C8H19NO8 [P-1, #2] by r2SCAN+rVV10 shifted to the HSE06 gap -> direct absorption onset at α = 1 μm⁻¹ 6.55 eV, calculated absorption threshold measured from the band-gap energy 0.01 eV, direct absorption onset at α = 10 μm⁻¹ 6.71 eV, direct contribution to the absorption coefficient at 589 nm 0.00 per μm, theoretical maximum power conversion efficiency of a 0.5 μm thick solar cell from direct absorption 0.0 %
La2H2ICl3 [P3m1, #156] by r2SCAN shifted to the HSE06 gap with spin–orbit coupling -> direct absorption onset at α = 1 μm⁻¹ 4.24 eV, calculated absorption threshold measured from the band-gap energy 0.03 eV, direct absorption onset at α = 10 μm⁻¹ 4.74 eV, direct contribution to the absorption coefficient at 589 nm 0.00 per μm, theoretical maximum power conversion efficiency of a 0.5 μm thick solar cell from direct absorption 0.0 %
Li2TeBr6 [P-31m, #162] by r2SCAN+rVV10 shifted to the HSE06 gap -> direct absorption onset at α = 1 μm⁻¹ 2.91 eV, calculated absorption threshold measured from the band-gap energy 0.02 eV, direct absorption onset at α = 10 μm⁻¹ 3.02 eV, direct contribution to the absorption coefficient at 589 nm 0.00 per μm, theoretical maximum power conversion efficiency of a 0.5 μm thick solar cell from direct absorption 5.7 %
Mn(BF4)F [C2/c, #15] by r2SCAN+U shifted to the HSE06 gap -> direct absorption onset at α = 1 μm⁻¹ 6.86 eV, calculated absorption threshold measured from the band-gap energy 0.76 eV, direct absorption onset at α = 10 μm⁻¹ 6.92 eV, direct contribution to the absorption coefficient at 589 nm 0.00 per μm, theoretical maximum power conversion efficiency of a 0.5 μm thick solar cell from direct absorption 0.0 %
BaYCrO4 (barium yttrium chromium oxide) [Pnma, #62] by r2SCAN+U shifted to the HSE06 gap -> direct absorption onset at α = 1 μm⁻¹ 3.20 eV, calculated absorption threshold measured from the band-gap energy 0.08 eV, direct absorption onset at α = 10 μm⁻¹ 4.97 eV, direct contribution to the absorption coefficient at 589 nm 0.00 per μm, theoretical maximum power conversion efficiency of a 0.5 μm thick solar cell from direct absorption 2.3 %
CaCoF4 [I4/mcm] by r2SCAN+U shifted to the HSE06 gap -> direct absorption onset at α = 1 μm⁻¹ 6.05 eV, calculated absorption threshold measured from the band-gap energy 0.73 eV, direct absorption onset at α = 10 μm⁻¹ 6.90 eV, direct contribution to the absorption coefficient at 589 nm 0.00 per μm, theoretical maximum power conversion efficiency of a 0.5 μm thick solar cell from direct absorption 0.0 %
scandium tungstate (Sc2W3O12) [P2/c, #13] by r2SCAN shifted to the HSE06 gap -> direct absorption onset at α = 1 μm⁻¹ 4.89 eV, calculated absorption threshold measured from the band-gap energy 0.03 eV, direct absorption onset at α = 10 μm⁻¹ 4.96 eV, direct contribution to the absorption coefficient at 589 nm 0.00 per μm, theoretical maximum power conversion efficiency of a 0.5 μm thick solar cell from direct absorption 0.0 %
PbCo2SbO6 [R3, #146] by r2SCAN+U shifted to the HSE06 gap -> direct absorption onset at α = 1 μm⁻¹ 3.63 eV, calculated absorption threshold measured from the band-gap energy 0.06 eV, direct absorption onset at α = 10 μm⁻¹ 3.77 eV, direct contribution to the absorption coefficient at 589 nm 0.00 per μm, theoretical maximum power conversion efficiency of a 0.5 μm thick solar cell from direct absorption 0.8 %
ScHBr2 [P6_3/mmc, #194] by r2SCAN+rVV10 shifted to the HSE06 gap -> direct absorption onset at α = 1 μm⁻¹ 3.71 eV, calculated absorption threshold measured from the band-gap energy 0.18 eV, direct absorption onset at α = 10 μm⁻¹ 3.84 eV, direct contribution to the absorption coefficient at 589 nm 0.00 per μm, theoretical maximum power conversion efficiency of a 0.5 μm thick solar cell from direct absorption 0.5 %
Sr2LuBiO6 (strontium lutetium bismuth oxide) [P2_1/c, #14] by r2SCAN shifted to the HSE06 gap -> direct absorption onset at α = 1 μm⁻¹ 3.90 eV, calculated absorption threshold measured from the band-gap energy 0.31 eV, direct absorption onset at α = 10 μm⁻¹ 4.15 eV, direct contribution to the absorption coefficient at 589 nm 0.00 per μm, theoretical maximum power conversion efficiency of a 0.5 μm thick solar cell from direct absorption 0.1 %
PuHIBr [R3m, #160] by r2SCAN+rVV10 shifted to the HSE06 gap -> direct absorption onset at α = 1 μm⁻¹ 3.07 eV, calculated absorption threshold measured from the band-gap energy 0.24 eV, direct absorption onset at α = 10 μm⁻¹ 3.09 eV, direct contribution to the absorption coefficient at 589 nm 0.00 per μm, theoretical maximum power conversion efficiency of a 0.5 μm thick solar cell from direct absorption 3.0 %
Ra3CaF8 (radium calcium fluoride) [I4/mmm, #139] by r2SCAN shifted to the HSE06 gap -> direct absorption onset at α = 1 μm⁻¹ 8.02 eV, calculated absorption threshold measured from the band-gap energy 0.30 eV, direct absorption onset at α = 10 μm⁻¹ 8.88 eV, direct contribution to the absorption coefficient at 589 nm 0.00 per μm, theoretical maximum power conversion efficiency of a 0.5 μm thick solar cell from direct absorption 0.0 %
SrCaPb2Br8 (strontium calcium lead bromide) [P2/m, #10] by r2SCAN shifted to the HSE06 gap with spin–orbit coupling -> direct absorption onset at α = 1 μm⁻¹ 3.62 eV, calculated absorption threshold measured from the band-gap energy 0.30 eV, direct absorption onset at α = 10 μm⁻¹ 3.82 eV, direct contribution to the absorption coefficient at 589 nm 0.00 per μm, theoretical maximum power conversion efficiency of a 0.5 μm thick solar cell from direct absorption 0.8 %
LiCoFeO4 (lithium cobalt iron oxide) [Imma, #74] by r2SCAN+U shifted to the HSE06 gap -> direct absorption onset at α = 1 μm⁻¹ 3.09 eV, calculated absorption threshold measured from the band-gap energy 0.15 eV, direct absorption onset at α = 10 μm⁻¹ 3.47 eV, direct contribution to the absorption coefficient at 589 nm 0.00 per μm, theoretical maximum power conversion efficiency of a 0.5 μm thick solar cell from direct absorption 3.4 %
Li5MnO4 (lithium manganese oxide) [P-1, #2] by r2SCAN+U shifted to the HSE06 gap -> direct absorption onset at α = 1 μm⁻¹ 4.66 eV, calculated absorption threshold measured from the band-gap energy 0.30 eV, direct absorption onset at α = 10 μm⁻¹ 4.96 eV, direct contribution to the absorption coefficient at 589 nm 0.00 per μm, theoretical maximum power conversion efficiency of a 0.5 μm thick solar cell from direct absorption 0.0 %
bismuth tungstate (Bi2WO6) [Cmc2_1, #36] by r2SCAN shifted to the HSE06 gap -> direct absorption onset at α = 1 μm⁻¹ 4.36 eV, calculated absorption threshold measured from the band-gap energy 0.77 eV, direct absorption onset at α = 10 μm⁻¹ 4.80 eV, direct contribution to the absorption coefficient at 589 nm 0.00 per μm, theoretical maximum power conversion efficiency of a 0.5 μm thick solar cell from direct absorption 0.1 %